Calculations on tetragonal EuAl4 intermetallic (space group I4/mmm) with PET-OMat-S (machine-learned potential) yield a formation energy of -0.3 eV atom⁻¹.
Calculations on a nanosheet of monoclinic zirconium tin sulfide (ZrSn2S6) (space group C2/m) (layer count 1) with HSE06@PBE yield a calculated direct gap Eg,dir of 2.427 eV.
With PET-OMat-S (machine-learned potential), we obtain for tetragonal lanthanum manganese silicide (LaMn2Si2) (space group I4/mmm) a formation energy of -0.6 eV atom⁻¹.
With PET-OMAD-S+D3(BJ) (machine-learned potential), we obtain for tetragonal potassium sodium gallium telluride (KNaGa2Te4) (space group I422) a mean atomic volume of 27 A^3/atom.
Calculations on the (11-20) surface of InAlPSb (space group R3m) (4.3 Å film) with revTPSS yield an electron affinity (EA) of 3.6 eV.
Calculations on Nb2CN (space group Imm2) with DFT (r2SCAN) yield a mean atomic volume of 11 A^3/atom.
Calculations on monoclinic SnSiGeN4 (space group Pm) with DFT (PBEsol) yield a relative permittivity εr (electronic contribution, averaged over directions) of 5.418 and a long-wavelength refractive index n∞ averaged over polarisation directions of 2.328.
With DFT (r2SCAN), we obtain for a substitutional silicon impurity at the indium site in rhombohedral HgIn intermetallic (space group R-3m) (biaxial ε∥ = +2.4% on (0001), 12.5% Si) a near-Fermi-level density of states (DOS, window half-width ≈ 0.4 eV) of 0.402 states/eV per atom.
Calculations on the (11-20) surface of rhombohedral potassium yttrium sulfide (KYS2) (space group R-3m) (slab thickness = 4.1 Å) with DFT (r2SCAN) yield an E_vac − E_VBM of 5.6 eV.
Calculations on a neutral sulfur-site vacancy (site 1 of 6) in trigonal hafnium niobium tin sulfide (HfNbSnS6) (space group P3m1) (36-atom host supercell) with PBE+D3(BJ) yield a near-Fermi-level density of states (DOS, window half-width ≈ 0.4 eV) of 0.265 states/eV per atom.
Calculations on W substituting for Mo in TaMoN2 (space group P-3m1) (1 in 9) with WC yield a near-Fermi-level density of states (DOS, window half-width ≈ 0.4 eV) of 0.357 states/eV per atom.
With DFT (PBE), we obtain for rhombohedral scandium aluminum gallium oxide (Sc2AlGaO6) (space group R3) a mean atomic volume of 11 A^3/atom.